DFT results

With r²SCAN, we obtain for P_i migration in orthorhombic nickel monosilicide (No. 62) (at rest P takes a site of Ni and pushes that atom out, at the highest saddle for diffusion along [010], P next to 4 Si and 6 Ni) a smallest ħω of the three localized P modes in a rigid host lattice of 38 meV, an energy quantum of the second-highest of the three localised phosphorus vibrations with the host held fixed of 44 meV and a highest vibrational mode energy ħω of P (host atoms fixed) of 47 meV.
With r²SCAN, we obtain for P trapped at a vacancy of Al in NiAl (Pm-3m) (P next to 8 Ni and 6 Al) a smallest ħω of the three localized P modes in a rigid host lattice of 30 meV, an energy quantum of the second-highest of the three localised phosphorus vibrations with the host held fixed of 30 meV and a highest vibrational mode energy ħω of P (host atoms fixed) of 30 meV.
With r²SCAN, we obtain for a P interstitial (P_i) in cubic molybdenum (No. 229) (energetically preferred site, P with 6 neighboring Mo) a smallest ħω of the three localized P modes in a rigid host lattice of 50 meV, an energy quantum of the second-highest of the three localised phosphorus vibrations with the host held fixed of 50 meV and a highest vibrational mode energy ħω of P (host atoms fixed) of 74 meV.
Calculations on a P interstitial (P_i) in tetragonal copper dialuminide (No. 140) (additional low-lying site, P located 1.54 Å from the nearest unrelaxed Al position and adjacent to 5 Al and 2 Cu, host Al relaxed away from the lattice sites) with r²SCAN yield a smallest ħω of the three localized P modes in a rigid host lattice of 21 meV, an energy quantum of the second-highest of the three localised phosphorus vibrations with the host held fixed of 38 meV and a highest vibrational mode energy ħω of P (host atoms fixed) of 50 meV.